{"compound": "epsilon-HfH2", "space_group": "I4/mmm", "method": "DFT-PBEsol", "crystal density [g cm⁻³]": 11.84, "nearest-neighbor distance averaged over all atoms [angstrom]": 2.027, "lattice constant a [angstrom]": 3.460, "cell parameter along the c axis [angstrom]": 4.229, "mean Hf-site bond distance (CN = 8) [angstrom]": 2.027, "measured": "density 11.37 g/cm³ (tetragonal, 298 K), a = 4.882 Å (tetragonal, 298 K, face-centred tetragonal cell)"}